V_O near the interface of m-HfO2 (001) over amorphous SiO2 (0.6 Å into the amorphous SiO2 from interface 2, at a site bonded to 1 Hf + 1 Si) was studied in DFT-r2SCAN (remark: one site in one model; a metastable level in HSE06; not converged with the cell's size; the same calculation in HSE06 missed its lab check), where its +2/+1 transition energy with respect to the valence-band top of monoclinic HfO2 equals 3.20 eV.
one Y atom on suspended single-layer 1H-NbS2 with two vertically aligned S vacancies, one per face was studied in RPBE on rev-vdW-DF2 geometries (remark: the same calculation in r2SCAN+rVV10 missed its lab check), where its energy at the penetration transition state, referenced to the free atom equals -4.08 eV and its energy change from an adatom on the pristine sheet to the transition state for crossing the sheet equals 2.32 eV.
Within RPBE//rev-vdW-DF2, the reaction W((CH3)3CN)(N(CH3)2)2* → W((CH3)3CN)(N(CH3)2)* + N(CH3)2* on W(110) (remark: this method puts whole depositions too far uphill) is found to have an energy of reaction with all species adsorbed separately of -0.62 eV.
Within PBEsol + Boltzmann transport with a constant mean free path, LaRu2Ge2 in I4/mmm, No. 139 (r2SCAN structure) (remark: the same calculation in r2SCAN missed its lab check; so anisotropic that a polycrystal's value can lie far from the mean) is found to have an effective carrier density derived from the magnitude of the averaged Hall coefficient at 295 K of 2.30 ×10²² cm⁻³ and a μ_Hall/ℓ (T = 295 K, MFP ℓ in nm) of 1.58 cm2/V·s.
Within DFT-HSE06, Hf on Sn's site in Zn2SnO4 in P4122 (remark: this charge state isn't settled) is found to have a dNN(Hf–O) at q = +2 of 2.00 Å, a displacement of Hf from the lattice site in charge state +2 of 0.28 Å, a dNN(Hf–O) at q = 0 of 2.02 Å and a displacement of Hf from the lattice site in charge state 0 of 0.07 Å.
Within DFT-HSE06, N_i-N_i in baddeleyite-type HfO2 (charge +1, spin 1/2, about C1 symmetry, nucleus: O with 1 N at 1.44 Å and 3 Hf at 2.13 to 2.33 Å, 2.17 Å from the atom with the most spin) (remark: this charge is never the stable one) is found to have a ¹⁷O principal hyperfine coupling constant (smallest in magnitude) of 5.77 MHz, a ¹⁷O HFC principal value Aii (second largest in magnitude) of 10.1 MHz, a largest-magnitude principal value of the ¹⁷O hyperfine tensor of -51.5 MHz and a core contribution to the ¹⁷O Fermi contact term of 14.5 MHz.
gas-phase ligand exchange between RhCl3 and BH3 to form RhHCl2 and BH2Cl was studied in PBE0-D3(BJ)//ωB97X-D3(BJ) (remark: not checked against measurements; a ground state's spin is unsure), where its enthalpy change of the reaction at 298 K equals -128.1 kJ mol⁻¹.
SiHCH3 on the Si-terminated (10-12) surface of TaSi2 was studied in r²SCAN+rVV10//rev-vdW-DF2 (remark: the same calculation in rev-vdW-DF2 missed its lab check; the surface itself rearranges), where its formation energy taking CH4(g), SiH4(g) and H2(g) as reference states equals -0.80 eV.
Within PBEsol on HSE06 geometries, the Si_i defect in zinc-blende Si0.5Ge0.5 (an ordered alloy, charge -1, spin 1/2, about C1 symmetry, nucleus: Ge with 2 Ge at 2.39 to 2.59 Å and 2 Si at 2.53 to 2.55 Å, part of the defect and with the most spin) (remark: the state is in doubt; probably depends on the cell's size; the isotropic part lacks core polarization) is found to have a ⁷³Ge isotropic HF parameter a of -0.40 MHz and a b(⁷³Ge) (hyperfine tensor with A∥ = a + 2b) of -5.74 MHz.
The Be_Al defect in AlSb (charge -1, no free-carrier scattering) was studied in HSE06 (partly with r²SCAN force constants) + T-matrix and Boltzmann transport (remark: the same calculation in r2SCAN missed its lab check on dopants that give free carriers; the defect's scattering is probably a little low), where its defect concentration nd that lowers κL by 10% at 300 K equals 2.2e+19 cm^-3 and its defect concentration nd that lowers κL by 50% at 300 K equals 4.3e+20 cm^-3.
An O atom (bonded to 1 In, 1 Ga and 1 Zn; 2.71 Å from the defect) at interstitial H (charge +1; as a hydroxyl; nearest metals Zn at 2.5 Å, Ga at 2.5 Å, In at 2.6 Å, Zn at 2.6 Å and In at 2.9 Å) in amorphous InGaZnO4 was studied in HSE06 on r²SCAN geometries (remark: such values missed their lab check; a learned potential made the glass; includes a lasting rearrangement of the glass), where its oxygen-17 quadrupolar coupling C_Q equals 4.61 MHz.
The Fe_B defect in h-BN was studied in r²SCAN+rVV10 (remark: this charge state isn't settled), where its dNN(Fe–N) at q = +2 equals 1.73 Å, its displacement of Fe from the lattice site in charge state +2 equals 0.94 Å, its dNN(Fe–N) at q = +1 equals 1.75 Å and its displacement of Fe from the lattice site in charge state +1 equals 1.01 Å.
Within rev-vdW-DF2//r²SCAN+rVV10, MoOCl4 adsorbed on a full inhibitor layer of butylphosphonic acid (bound by BuPO3H2 + OH* → PC4H10O3* + H2O; 5.4 per nm²) on amorphous Al2O3 surface bearing 7.2 OH groups per nm² (1.11 nm² cell) (remark: not checked against measurements; one patch of a glass that a learned potential made; the reference layer relaxed to a lower form; the slab has a lower form) is found to have an adsorption energy of the intact molecule, negative when bound of -0.44 eV.
Within DFT-PBEsol, wurtzite AlN with Li on 2.08% of the cation sites and Ti on 4.17% of the cation sites (stress-free, one quasi-random Al45Ti2LiN48 cell, single domain) (remark: the same calculation in r2SCAN+rVV10 missed its lab check) is found to have a piezoelectric charge coefficient (d33) of 7.4 pm/V, a piezoelectric charge coefficient (d31) of -2.9 pm/V, a piezoelectric charge coefficient (d15) of -3.0 pm/V and a d33,f of a substrate-clamped film along the c axis of 5.39 pm/V.
Within PBEsol ΔSCF on r²SCAN+rVV10 geometries, a Si atom (in C3H9Si; bonded to 3 C, and to Ta of the surface) of reacted SiMe3(NHSiMe3) (split into C3H10NSi (on Ta) and C3H9Si (on Ta)) on distorted, bare (100) slab of cubic TaN (coverage 0.65 per nm²) (remark: not checked against measurements; the thin slab distorts; the surface is metastable, as it has a lower form; the slab is probably too thin, so it may be 0.4 eV off; other products may be lower) is found to have a core-level Si 2p3/2 binding-energy shift (relative to Si bonded to N and 3 C in gaseous SiMe3(NHSiMe3), after adding the adsorbate-free surface's work function) of -2.73 eV.
a short-circuited Al(001)/KNbO3(001)/Al(001) capacitor with a tetragonal P4mm film (16 cation planes thick, ending in NbO2 below and KO above, fcc Al strained to fit the film, abrupt single-domain model, polarized toward the top interface) was studied in PBEsol on r²SCAN+rVV10 geometries (remark: the same calculation in HSE06 missed its lab check; an electrode reconstructed; sensitive to the k-mesh; carriers spilled into the film in r2SCAN+rVV10, so barriers and fields reflect a pinned band edge, not the interface), where its n-type Schottky barrier with polarisation pointing away from the interface equals -0.45 eV, its n-type SBH (polarization into the interface) equals -0.36 eV, its p-type Schottky barrier with polarisation pointing away from the interface equals 1.99 eV and its p-type SBH (polarization into the interface) equals 1.91 eV.
An O atom (neighbours Ga at 1.90 Å (which has 4 O), In at 2.04 Å (4 O), In at 2.21 Å (6 O), In at 2.48 Å (6 O); 3.36 Å from the defect) at an O vacancy (charge +1; the missing O was bonded to 3 In and 1 Ga; nearest metals In at 1.9 Å, In at 2.1 Å, Ga at 2.2 Å, In at 2.7 Å and Ga at 3.3 Å) in amorphous indium gallium oxide with an atomic In:Ga ratio of 2:1 was studied in LAK on r²SCAN geometries (remark: a learned potential made the glass; this form is never the stable one in HSE06), where its s-channel spin population in the atom's projector augmented-wave sphere equals 0.005 electrons and its atomic p spin population (PAW sphere) equals 0.053 electrons.
Within rev-vdW-DF2, the elementary step SiHI3* → SiI3* + H* at the Co/Si-terminated (100) surface of CoSi (remark: not checked against measurements; an adsorbate has partly split) is found to have an energy of reaction with all species adsorbed separately of -0.04 eV.
Within BEEF-vdW on rescaled rev-vdW-DF2 geometries, Ge in place of one Mo atom 0.7 Å below the stepped Mo(321) surface (remark: the same calculation in rev-vdW-DF2 missed its lab check on pure metals) is found to have a Ge-for-Mo substitution energy vs. solid germanium and molybdenum of -1.38 eV and an energy change on moving the impurity to this site from an equivalent site 4.0 Å below the surface of -1.54 eV.
Within optB86b-vdW, R-type 2L-WS2 in a sliding-induced stacking transition from AbA BcB to AbA CaC (at -4% biaxial strain, sites lettered from the bottom, anions in capitals) (remark: not checked against measurements; sensitive to the choice of valence shells) is found to have a Frenkel-Kontorova shear soliton energy of 1.036 eV/nm, a line energy of a tensile domain wall in the Frenkel-Kontorova model of 1.638 eV/nm and a domain wall (DW) width (tensile type, Frenkel-Kontorova estimate) of 8.03 nm.
Within r²SCAN with spin–orbit coupling + Boltzmann transport with a constant mean free path, ScPtZn in Cmcm, No. 63 (r2SCAN structure, axes a < c < b) (remark: the same calculation in r2SCAN missed its lab check; a component's sign depends on the scattering that is assumed) is found to have an ordinary RH (B ∥ a, B → 0, 295 K) of -0.519 ×10⁻¹⁰ m³/C, an ordinary RH at 295 K (H ∥ b, low-field limit, negative if electron-like) of -0.554 ×10⁻¹⁰ m³/C, a RH (ordinary, B → 0, B ∥ c, T = 295 K, negative if electron-like) of -1.77 ×10⁻¹⁰ m³/C and an orientation-averaged normal Hall coefficient at 295 K (low field, negative for n-type conduction) of -0.949 ×10⁻¹⁰ m³/C.
The etch step (*Si)CF3 → *SiF + CF2(g) (CF2 leaving; once the site has reacted with 2 F2; C in place of the reacting Si atom) on silicon (100) surface in the 2×1 reconstruction with one fluorine atom at each end of every dimer (1.18 nm² cell) was studied in rev-vdW-DF2//r²SCAN+rVV10 (remark: not checked against measurements; may include the relief of strain in an etched pit; other bonds change too), where its reaction energy (to the adsorbed products, before desorption) equals 0.92 eV.
Within rev-vdW-DF2 on r²SCAN+rVV10 geometries, one Ca atom on free-standing pristine graphene (remark: the same calculation in r2SCAN+rVV10 missed its lab check; may not be converged) is found to have a binding energy at the global-minimum site with respect to the free atom, positive if bound of 0.91 eV and an energy at the penetration transition state, referenced to the free atom of 9.87 eV.
the aqueous equilibrium [Ru(H2O)6]³⁺ + CH5N ⇌ [Ru(CH5N)(H2O)5]³⁺ + H2O (ligand, in any protonation state: methylamine) was studied in r²SCAN-D4/SMD//B3LYP-D4 with no outer waters (remark: the same calculation in ωB97M-V/SMD missed its lab check; the method's mean absolute error on like measurements is 8.8 log units), where its log10 of the stability constant at 25 °C equals 12.2.
the bimolecular oxidative-addition reaction between RhCl(PF3)(g) and SiH2Cl2(g) producing Rh(SiH2Cl)Cl2(PF3)(g) was studied in ωB97X-D3(BJ), where its Rh partial charge in the first reactant (Hirshfeld scheme) equals 0.35 e, its Si–Cl interatomic distance for the bond undergoing reaction in the second reactant equals 2.04 Å, its Si-Cl Mayer BO (reacting bond, reactant 2) equals 1.18 and its Si Hirshfeld charge (reactant 2) equals 0.35 e.
Within RPBE on rescaled rev-vdW-DF2 geometries, substitutional B at a site 2.2 Å below the Ti(0001) surface (remark: the same calculation in rev-vdW-DF2 missed its lab check on pure metals; magnetic, but relaxed without spin) is found to have a substitutional incorporation energy (B source: gaseous BH3 minus 3/2 H2, Ti sink: crystalline Ti) of -0.48 eV and an energy change on moving the impurity to this site from an equivalent site 4.5 Å below the surface of -0.33 eV.
the aqueous cleavage of the Si-O bond of Si(CH3)3-OSi(OH)3 (a cluster model of a silylated oxide or low-k film) by H3PO4 (3 further explicit waters, etchant at 1 mol/L, direct path with no adduct) was studied in ωB97M-V/C-PCM//B3LYP-D4 (remark: this method missed its lab check), where its Gibbs free energy barrier at 25 °C (largest rise from the reactants or any preceding minimum) equals 108.1 kJ mol⁻¹ and its log10 of the reaction rate per bond in 1/s from the Eyring equation at 25 °C with 1 M etchant equals -6.1.
Within B2GP-PLYP-D3(BJ)//ωB97X-D3(BJ), the gas-phase dissociation GeCl2(NH2) → GeCl2 + NH2 (remark: not checked against measurements) is found to have a ΔE_diss(0 K) of 1.62 eV.
An In atom (bonded to 6 O; 3.53 Å from the defect) at interstitial H (charge -1; as a hydroxyl; nearest metals Ga at 2.3 Å, Zn at 2.4 Å, Zn at 2.5 Å, Ga at 2.6 Å and In at 2.8 Å) in a-InGaZnO (In:Ga:Zn = 1:1:2) was studied in LAK on r²SCAN geometries (remark: such values missed their lab check, which had only other elements; a learned potential made the glass; metals trap two of the electrons, and in HSE06 such forms are almost never as stable as charge +1; includes a lasting rearrangement of the glass), where its ¹¹⁵In quadrupolar coupling constant C_Q equals 205 MHz.
Within rev-vdW-DF2//r²SCAN+rVV10, the reaction O-[C4H12NSi]* + RuCp2 → O-Ru(C5H5)* + [C4H12NSi]C5H5 (RuCp2 = bis(cyclopentadienyl)ruthenium) at a full inhibitor layer of bis(dimethylamino)dimethylsilane (bound by SiMe2(NMe2)2 + H* → SiC4H12N* + C2H7N; 0.7 per nm²) on methyl-functionalized amorphous SiO2 (model of SiOCH) with 2.8 Si-CH3/nm² and 1.4 OH/nm² (1.45 nm² cell) (remark: not checked against measurements; one patch of a glass that a learned potential made; the slab may have a lower form) is found to have a final-state energy with products adsorbed, relative to reactants at infinite separation of 2.36 eV and an E(separated products) − E(separated reactants) of 3.47 eV.
Within binary-encounter-Bethe (BEB) theory on Hartree-Fock orbitals with an ωB97M-V threshold, gaseous FeCpCl(CO)2 (name: dicarbonylchloro(cyclopentadienyl)iron) (remark: not checked against measurements; Hartree-Fock's electronic state may differ from DFT's) is found to have a Maxwellian EII rate coefficient at kT_e = 2 eV of 1e-15 m³/s, a Maxwellian EII rate coefficient at kT_e = 3 eV of 5.9e-15 m³/s, a Maxwellian EII rate coefficient at kT_e = 5 eV of 3.1e-14 m³/s and a Maxwellian EII rate coefficient at kT_e = 10 eV of 1.5e-13 m³/s.
Within optB88-vdW//rev-vdW-DF2, atomic Al adsorbed on Al/Ir-terminated IrAl(110) (remark: the same calculation in rev-vdW-DF2 missed its lab check) is found to have a formation energy referenced to solid Al of -0.91 eV.